Calculated properties

Calculations on a (001)-oriented TiNiSi-type SnPdLa surface (11.9 Å thin film) with DFT-HSE06 (remark: doubtful: it includes the strain energy of another functional's geometry) yield a specific surface energy of 1.23 J/m^2.
Calculations on a (100)-oriented GaBa<sub>2</sub>AsP surface (Pmmn, no. 59) (8.6 Å thin film) with rMS-RPBEl (remark: doubtful: it includes the strain energy of another functional's geometry) yield a specific surface energy of 0.22 J/m^2.
Calculations on a (110)-oriented ZnCuHfMg surface (F-43m, no. 216) (9.0 Å thin film) with DFT-HSE06 (remark: doubtful: it includes the strain energy of another functional's geometry) yield a specific surface energy of 1.55 J/m^2.
With DFT-r2SCAN, we obtain for a (010)-oriented orthorhombic tungsten phosphide surface (9.7 Å thin film) a specific surface energy of 2.12 J/m^2.
Calculations on the (110) surface of BaZrF6 (Cmme) (12.6 Å film) with DFT-r2SCAN yield a specific surface energy of 0.38 J/m^2.
With r²SCAN+SOC, we obtain for a (111)-oriented L12 Rh<sub>3</sub>Ta surface (6.7 Å thin film) a specific surface energy of 2.66 J/m^2.
Calculations on the (10-10) surface of SnHgS2 (P-3m1) (12.6 Å film) with HSEsol (remark: doubtful: it includes the strain energy of another functional's geometry) yield a specific surface energy of 0.28 J/m^2.
Calculations on a (10-10)-oriented GaScMg surface (P6<sub>3</sub>/mmc, no. 194) (16.4 Å thin film) with DFT-PBEsol yield a specific surface energy of 1.70 J/m^2.
With DFT (LDA), we obtain for the (0001) surface of Te (P3121) (4.0 Å film) a specific surface energy of 0.70 J/m^2.
Calculations on a (001)-oriented scheelite-type scandium vanadate surface (10.5 Å thin film) with PET-MAD-S 1.6 (machine-learned potential) yield a specific surface energy of 0.64 J/m^2.
Calculations on a (100)-oriented In<sub>2</sub>ZnLaMg surface (I-4m2, no. 119) (9.0 Å thin film) with DFT-HSE06 (remark: doubtful: it includes the strain energy of another functional's geometry) yield a specific surface energy of 1.02 J/m^2.
Calculations on a (010)-oriented LaO<sub>2</sub> surface (C2/m, no. 12) (6.1 Å thin film) with DFT-PBEsol yield a specific surface energy of 1.03 J/m^2.
Calculations on a (100)-oriented In<sub>3</sub>Ni<sub>7</sub> surface (C2/m, no. 12) (13.0 Å thin film) with BLYP (remark: doubtful: it includes the strain energy of another functional's geometry) yield a specific surface energy of 0.71 J/m^2.
With SCAN+rVV10, we obtain for a (110)-oriented InCuCoNb surface (F-43m, no. 216) (6.5 Å thin film) (remark: doubtful: it includes the strain energy of another functional's geometry) a specific surface energy of 2.03 J/m^2.
Calculations on the (11-20) surface of Al4P3As (P3m1) (9.7 Å film) with PET-OMat-S+D3(BJ) (machine-learned potential) yield a specific surface energy of 1.00 J/m^2.
Calculations on the (0001) face of NpCl<sub>3</sub> (neptunium trichloride) (P6<sub>3</sub>/m, no. 176) (6.3 Å thin film) with DFT-PBEsol yield a specific surface energy of 0.43 J/m^2.
Calculations on a (001)-oriented CuScCaSe<sub>3</sub> surface (P2<sub>1</sub>/m, no. 11) (16.9 Å thin film) with HISS (remark: doubtful: it includes the strain energy of another functional's geometry) yield a specific surface energy of 0.37 J/m^2.
Calculations on a (110)-oriented GaPd<sub>4</sub>Y<sub>5</sub> surface (P4/mmm, no. 123) (9.8 Å thin film) with PET-OMat-S (machine-learned potential) yield a specific surface energy of 0.89 J/m^2.
With mBEEF, we obtain for a (100)-oriented Sn<sub>3</sub>RuY surface (I4mm, no. 107) (7.0 Å thin film) (remark: doubtful: the cell's symmetry or starting geometry may have kept it from a lower structure) a specific surface energy of 0.91 J/m^2.
Calculations on a (100)-oriented Rh<sub>2</sub>YB<sub>2</sub>C surface (I4/mmm, no. 139) (3.7 Å thin film) with rev-vdW-DF2 (remark: doubtful: it includes the strain energy of another functional's geometry) yield a specific surface energy of 2.12 J/m^2.
With r²SCAN+D4, we obtain for the (110) face of YbBr<sub>2</sub> (ytterbium(II) bromide) (Pnnm, no. 58) (9.3 Å thin film) (remark: doubtful: it includes the strain energy of another functional's geometry) a specific surface energy of 0.30 J/m^2.
Calculations on a (001)-oriented MoSc<sub>2</sub>O<sub>6</sub> surface (P4<sub>2</sub>/mnm, no. 136) (18.5 Å thin film) with DFT-HSE06 yield a specific surface energy of 1.37 J/m^2.
Calculations on the (11-20) surface of La2PAs (R-3m) (6.4 Å film) with PET-OMat-S (machine-learned potential) yield a specific surface energy of 1.17 J/m^2.
With r²SCAN+rVV10, we obtain for a (110)-oriented ZnCoRuTa surface (F-43m, no. 216) (12.7 Å thin film) a specific surface energy of 3.02 J/m^2.